Formula  System  Theory  Remark  Result
MoI3 adsorbed on the (110) facet of tetragonal-phase MoSi2 terminated by molybdenum and silicon  -  detailed balance with unit sticking on optB88-vdW//rev-vdW-DF2  the same calculation in rev-vdW-DF2 missed its lab check on binding energies  log10 k_des (s⁻¹) at 200 °C -40.7; log10 k_des (s⁻¹) at 300 °C -30.4; log10 k_des (s⁻¹) at 400 °C -23.2
gaseous BMe2(OiPr)⁺  doublet, cation of: isopropoxydimethylborane  ωB97X-D3(BJ)  -  min. B-C distance (centre to ligand) 1.591 Å; maximum B–C distance (central atom to ligand) 1.743 Å; distance between B and O 1.275 Å; θ_C-B-C 108 deg; smallest ∠(C–B–O) 119 deg; largest angle subtended at B by C and O 133 deg
V_O filled by two H in amorphous In-Ga-O, In:Ga = 2:1  mean of the values at the individual sites  HISS + transition-state theory with r2SCAN prefactors  a learned potential made the glass; not checked against measurements; only 4 of 8 sites gave a value; in r2SCAN it would probably ionise first at some sites  decimal logarithm of the per-second rate of the lowest-barrier step from two metal-bonded H to one metal-bonded H plus a hydroxyl group at 100 °C, charge 0 -5.6; decimal logarithm of the per-second rate of the lowest-barrier step from two metal-bonded H to one metal-bonded H plus a hydroxyl group at 250 °C, charge 0 -0.2; decimal logarithm of the per-second rate of the lowest-barrier step from two metal-bonded H to one metal-bonded H plus a hydroxyl group at 400 °C, charge 0 2.8
wurtzite-structure GaN containing 4.17 at.% strontium and 4.17 at.% zirconium relative to total cations  zero stress, single Ga44Sr2Zr2N48 SQS, monodomain state  LDA  not checked against measurements  piezoelectric coefficient e33 1.03 C m⁻²; piezoelectric coefficient e31 -0.48 C m⁻²; piezoelectric coefficient e15 -0.34 C m⁻²; piezoelectric stress constant e31,f of a clamped thin film -0.81 C m⁻²